DFT results

Formula	Space group	Functional	Mean electron mass [electron masses]
scandium gallium aluminum nitride ScGa2AlN4	No. 10	LDA	0.29
Ba3SnS4O	R3m	PBEsol	0.50
lithium barium antimonide LiBaSb	No. 187	rev-vdW-DF2	0.13
potassium thallium indium fluoride KTlIn2F4	No. 6	r2SCAN	0.54